Calculated properties

crystal & symmetry & functional & remark & magnetization M [Bohr magnetons per atom] \\
\hline
Ba$_2$CoO$_3$ & #15 & r2SCAN+U & - & 0.0 \\
Zr$_2$RhIrSn$_2$ & #115 & r2SCAN & - & 0.0 \\
Ra$_2$SbBr & #166 & HSEsol & - & 0.0 \\
CsPbLuF$_6$ & #156 & r2SCAN & - & 0.0 \\
ScCrHfO$_5$ & #36 & PBE & - & 0.0 \\
Dy5S7 & C2/m & r2SCAN & 4f moments left out & 0.0 \\
SiTe$_2$ & #21 & rev-vdW-DF2 & - & 0.0 \\
Rh$_2$O$_3$ & #70 & r2SCAN & - & 0.0 \\
CaTe & F-43m & PBE & - & 0.0 \\
KTlF4 & P2/c & r2SCAN & - & 0.0 \\
YAl$_2$Ge$_2$ & #164 & r2SCAN & - & 0.0 \\
LiSmB4O8 & P21212 & r2SCAN+rVV10 & 4f moments left out & 0.0 \\